r2SCAN run on ScBeCu₃Te₄ [P4̄3m, #215] finished: magnetic moment = 0.00 μ_B/atom